First-principles data

[GGA-PBEsol] monoclinic Ag₂SiO₃ (space group P2₁/c): transverse speed of sound in a polycrystal = 1.841 km/s, elastic Debye temperature = 259.0 K
[Stillinger-Weber (force field)] monoclinic Cd₃Hg₃Se₂Te₂S₂ (space group Cm): transverse speed of sound in a polycrystal = 1.826 km/s, elastic Debye temperature = 198.6 K
[PET-MAD-S 1.6 (machine-learned potential)] SnGeS4 (space group Pc): transverse speed of sound in a polycrystal = 2.038 km/s, elastic Debye temperature = 226.8 K
[GGA-PBEsol] triclinic MgZnCdS₃ (space group P1): transverse speed of sound in a polycrystal = 2.421 km/s, elastic Debye temperature = 289.0 K